Calculated properties

crystal & space group & system & functional & magnetic moment per atom [μB/atom] \\
\hline
Mo$_{6}$Co intermetallic & #166 & at a pressure of 1.5 GPa & HSE & 0.39 \\